At the DFT (r2SCAN) level, LaNiPtAl2 [P4/nmm] shows a PDOS(EF) of lanthanum 5d orbitals per eV per atom of La of 0.97, a PDOS(EF) of lanthanum 4f orbitals per eV per atom of La of 0.086, a PDOS(EF) of nickel 3d orbitals per eV per atom of Ni of 0.58, a PDOS(EF) of platinum 5d orbitals per eV per atom of Pt of 0.23 and a PDOS(EF) of aluminum 3p orbitals per eV per atom of Al of 0.67.

According to DFT (r2SCAN), Ca2MnN3 [Cmce] has an electron density-of-states effective mass of 2.1 mₑ, an electron effective density of states (Nc) at room temperature of 7.4e+19 cm⁻³, an E(next same-spin CB) − E(lowest CB) of 0.05 eV, a hole effective mass of 2.1 mₑ, a mdh* of 2.2 mₑ and an effective valence band density of states (300 K) of 8.2e+19 cm⁻³.